Simulation summary

## 4H-SiC, vanadium atom occupying a Si lattice site next to an Al atom occupying a Si lattice site, 4H polytype, charge -1, spin 1/2, on the hexagonal site of Si and the quasi-cubic site of Si, about Cs symmetry, nucleus: Al with 4 C at 1.97 to 2.00 Å, part of the defect, 3.09 Å from the atom with the most spin
DD-PBE0 on HSE06 geometries results
remark: the isotropic part lacks core polarization
a_iso(²⁷Al): -1.89 MHz
b(²⁷Al) = (A∥ − A_iso)/2: -0.69 MHz

## alpha-Al2O3, F atom occupying an O lattice site next to a Cl atom occupying an O lattice site, charge -1, spin 1/2, about C1 symmetry, nucleus: Al with 1 F at 1.80 Å, 2 O at 1.87 to 1.94 Å and 1 Cl at 2.43 Å, part of the defect and with the most spin
r2SCAN on HSE06 geometries results
remark: this charge is never the stable one; the isotropic part lacks core polarization
a_iso(²⁷Al): 49.7 MHz
b(²⁷Al) = (A∥ − A_iso)/2: 45.3 MHz

## AlN, Mg atom occupying an Al lattice site next to a Hf atom occupying an Al lattice site, charge -1, spin 1/2, about Cs symmetry, nucleus: Al with 4 N at 1.87 to 1.90 Å, 5.27 Å from the atom with the most spin
HSE results
remark: rough, as it's sensitive to the k-mesh; the isotropic part lacks core polarization
a_iso(²⁷Al): 20.2 MHz
b(²⁷Al) = (A∥ − A_iso)/2: 0.98 MHz

## o-HfO2 in No. 29, N atom occupying an O lattice site next to an Al atom occupying a Hf lattice site, charge -1, spin 1/2, on the O site with 3 Hf at a mean 2.10 Å, about C1 symmetry, nucleus: Al with 5 O at 1.92 to 2.09 Å and 1 N at 1.97 Å, part of the defect, 1.97 Å from the atom with the most spin
PBEsol on HSE06 geometries results
remark: the electron may be partly the host's own; the isotropic part lacks core polarization
a_iso(²⁷Al): -35.5 MHz
b(²⁷Al) = (A∥ − A_iso)/2: 0.89 MHz

## beta-Ga2O3 in No. 12, Mg atom occupying a Ga lattice site next to an Al atom occupying a Ga lattice site, charge +1, spin 1, on the Ga site with 6 O at a mean 2.00 Å and the Ga site with 6 O at a mean 2.00 Å, about C1 symmetry, nucleus: Al with 6 O at 1.88 to 2.00 Å, part of the defect, 4.9 Å from the atom with the most spin
r2SCAN on HSE06 geometries results
remark: the isotropic part lacks core polarization
a_iso(²⁷Al): -7.87 MHz
b(²⁷Al) = (A∥ − A_iso)/2: 0.42 MHz

## hafnon (HfSiO4), Al atom occupying a Si lattice site next to an Al atom occupying a Si lattice site, charge -1, spin 1/2, about Cs symmetry, nucleus: Al with 4 O at 1.72 to 1.73 Å, part of the defect, 3.29 Å from the atom with the most spin
PBEsol on HSE06 geometries results
remark: this charge is never the stable one; the isotropic part lacks core polarization
a_iso(²⁷Al): -6.50 MHz
b(²⁷Al) = (A∥ − A_iso)/2: 0.28 MHz

## GaN, Zn atom occupying a Ga lattice site next to an Al atom occupying a Ga lattice site, charge 0, spin 1/2, about C1 symmetry, nucleus: Al with 4 N at 1.86 to 1.91 Å, part of the defect, 3.83 Å from the atom with the most spin
r2SCAN on HSE06 geometries results
remark: the isotropic part lacks core polarization
a_iso(²⁷Al): -2.85 MHz
b(²⁷Al) = (A∥ − A_iso)/2: 0.16 MHz

## zircon (ZrSiO4), Al atom occupying a Si lattice site next to an Al atom occupying a Si lattice site, charge -1, spin 1/2, about Cs symmetry, nucleus: Al with 4 O at 1.70 to 1.81 Å, part of the defect, 1.81 Å from the atom with the most spin
HSE results
remark: this charge is never the stable one; the isotropic part lacks core polarization
a_iso(²⁷Al): -21.6 MHz
b(²⁷Al) = (A∥ − A_iso)/2: 1.41 MHz